DFT results

According to r²SCAN+DMFT at 600 K with a fixed double counting, paramagnetic, Nb2Mo2Mn8InAlSn2 [P4/mmm] (double counting: fixed, bands: r2scan, kelvin: 600) has a paramagnet's gap by DMFT of 0.0 eV, a paramagnet's largest lasting local moment along one axis by DMFT of 0.94 μB and a largest instantaneous local moment along one axis by DMFT of 2.21 μB. According to PBEsol+DMFT at 600 K, paramagnetic, MnTi3N3 [P4/nmm] (double counting: following, bands: pbesol, kelvin: 600) has a paramagnet's gap by DMFT of 0.0 eV.